Computed values

Within GW (G0W0@r²SCAN), trigonal InSbSSe2 (P3m1) is found to have a calculated band gap of 0.8 eV. BaSrIn (F-43m) was studied in HSE06, where its bulk elastic modulus equals 17 GPa. Within r2SCAN, monoclinic Zr4V3CrGe4 (C2/m) (under 15 GPa pressure) is found to have a lowest ω_opt(Γ) (< 0 if imaginary) of 48.82 1/cm. Within AM05, tetragonal ScAgTe2 (P-42_1m) (remark: without LO-TO splitting) is found to have an ω_max(Γ) of 199 1/cm. tetragonal Pt5Au (P4/mmm) (under 15 GPa pressure) was studied in PET-OMAD-S (machine-learned potential), where its average volume per atom equals 15 A^3/atom. Within PET-OMat-S (machine-learned potential), NbW3Ni2Al6 (R3m) is found to have an arithmetic mean of the Voigt and Reuss shear moduli of 110.7 GPa, an E_Hill of 273.1 GPa, a highest Γ-point phonon frequency of the simulation cell of 557.8 1/cm, an excess enthalpy over a mechanical mixture of R-3m W2NiAl3 and R-3m Nb2NiAl3 of -5.418 meV/atom, a νH of 0.234 and a longitudinal sound speed in the polycrystalline material of 5.951 km/s. orthorhombic HfSi2C3 (Imm2) was studied in r2SCAN, where its lowest ω_opt(Γ) (< 0 if imaginary) equals 166.1 1/cm. Within PBEsol, W2TaAl (P42/mmc) is found to have an elastic constant C44 of 106.8 GPa, a νH of 0.268, a longitudinal sound speed in the polycrystalline material of 5.254 km/s, a transverse wave speed cT in a polycrystalline solid of 2.957 km/s and a Debye temperature derived from elastic moduli of 390.8 K. tetragonal Cs2ZnF5 (P4/mmm) was studied in HSE06, where its elastic constant C33 equals 56.13 GPa, its elastic constant C44 equals 12.88 GPa, its νH equals 0.275, its longitudinal sound speed in the polycrystalline material equals 2.976 km/s, its transverse wave speed cT in a polycrystalline solid equals 1.658 km/s and its Debye temperature derived from elastic moduli equals 196.5 K. Within r2SCAN, tetragonal Ga2S2Te (I4_1md) is found to have a unit-cell edge length a of 7.139 angstrom, a unit-cell parameter c of 10.23 angstrom, a density of 4.220 g/cm3, an avg. NN distance rNN of 2.350 angstrom and an average distance between Ga and its 4 nearest neighbours of 2.389 angstrom. orthorhombic BaSr3SbBr5 (Imm2) was studied in r2SCAN, where its calculated band gap equals 1.8 eV. Within LDA, MoWNb2S4Se4 (Pmm2) is found to have an electronic density of states near the Fermi level (within about 0.4 eV) of 0.469 states/eV per atom. Within HSE06, cubic Ge3As4 (I-43d) is found to have a formation energy from the elements of 0.2 eV/atom. Within PBEsol, rhombohedral BSiAsN4 (R3) is found to have a lowest ω_opt(Γ) (< 0 if imaginary) of 105.5 1/cm, an average high-frequency dielectric constant of 4.051, a directionally averaged long-wavelength refractive index of 2.013 and an optical birefringence (extraordinary minus ordinary) of 0.017. stannite CuMn2InSe4 was studied in PBEsol, where its formation energy from the elements equals -0.4 eV/atom. monoclinic Mg2VO4 (C2/m) was studied in HSE12, where its calculated band gap equals 4.0 eV.